Simulation summary

Crystal	Symmetry	Case	Functional	v<sub>L</sub> (polycrystal) [km s⁻¹]	Transverse sound velocity v<sub>t</sub> of the polycrystalline aggregate [km s⁻¹]	Debye temperature from elastic constants [K]	lab value
half-Heusler MgCuSb	F-43m, #216	-	PET-OMAD-S (machine-learned potential)	4.438	2.485	306.0	-
MgO (magnesium monoxide)	-	+2.25% shear strain between [001] and [110]	PBEsol	9.521	5.909	920.0	unstrained MgO (Fm-3m): Debye temperature = 945 K (300 K, from elastic constants); unstrained MgO (periclase, Fm-3m): longitudinal speed of sound = 9.692 km/s (298 K, isotropic average from single crystal, ultrasonic interferometry), transverse speed of sound = 6.01 km/s (298 K, isotropic average from elastic moduli)